Computed values

| Crystal | Space group | Functional | Formation energy from the elements [eV/atom] |
|---|---|---|---|
| orthorhombic CsPbBr3 | Pnma | DFT (PBEsol) | -1.43 |
| PbGe7 | Pmm2 | DFT (PBEsol) | 0.10 |